compound; symmetry; case; theory; remark; result
trimolybdenum silicide; Pm-3n, #223; vacancy-assisted vanadium migration, substitutional on the Mo site, paired with V_Mo; DFT (r2SCAN); -; "Bader charge of V in the lowest-energy configuration 0.86 e; μ(V) in the lowest-energy state 0 μB; ground-state relaxation volume -8.4 Å^3; closest V-Mo contact in the lowest-energy structure 2.40 Å; closest V-Si contact in the lowest-energy structure 2.70 Å"
vanadium interstitial in amorphous Ti47N33O20; -; starting positions at the largest voids, after relaxation, mean over sites; DFT (r2SCAN); a learned potential made the glass; "electrons lost by V at the lowest-barrier hop's transition state (Bader analysis) 1.30 e; Bader atomic volume of V at the saddle point of the lowest-barrier jump 10.9 Å^3; V magmom at the transition state of the easiest hop 1.70 μB; first-neighbor distance of V at the saddle of the hop with the lowest activation energy 1.96 Å"
vanadium interstitial in amorphous Ni60Nb40; -; starting positions at the largest voids, after relaxation, mean over sites; DFT (r2SCAN); a learned potential made the glass; "electrons lost by V at the lowest-barrier hop's transition state (Bader analysis) 0.66 e; Bader atomic volume of V at the saddle point of the lowest-barrier jump 11.3 Å^3; V magmom at the transition state of the easiest hop 0.6 μB; first-neighbor distance of V at the saddle of the hop with the lowest activation energy 2.25 Å"
molybdenum monocarbide; P-6m2, #187; vanadium on the molybdenum site; DFT (r2SCAN); -; "Bader charge on V 1.45 e; V magnetic moment 0 μB; trace of the relaxation volume tensor -2.2 Å^3; d_min(V-C) 2.18 Å; d_min(V-Mo) 2.79 Å"